Computed values

According to LDA, CdMgO6Sn2 (space group R3, no. 146) (remark: doubtful: it includes the strain energy of another functional's geometry) has a formation energy of -2.1 eV per atom.
According to GGA-PBEsol, a sheet of ZrTiTe4 (-1.2% biaxial strain in its plane) has a work function of 4.9 eV.
At the MACE-MPA-0+D3(BJ) (machine-learned potential) level, HfO6Sc2Sr (space group Imm2, no. 44) (biaxially strained by -0.75% in the (001) plane) shows a volume of 13 Å³ per atom.
At the r²SCAN level, TiV3O8 (space group Cm) (-1.2% biaxial strain in the (001) plane) shows a longest distance from V to its first shell of neighbours of 2.078 Å and a strain normal to the (001) plane of 1.175 %.
At the r²SCAN level, Cu2GaInO4 (space group P-3m1, no. 164) shows a bulk modulus of 152 GPa.
At the revPBE level, InBAs2 (space group P3m1) shows a volume of 22 Å³ per atom.
According to GGA-PBEsol, Li2SbNbO6 (space group R-3) has a hole mass (harmonic mean over directions) of 2.041 m_e.
According to PET-OMAD-S (machine-learned potential), Ge7SiSn4 (space group P3m1, no. 156) (biaxially strained by -0.8% in the (0001) plane) has a volume of 26 Å³ per atom.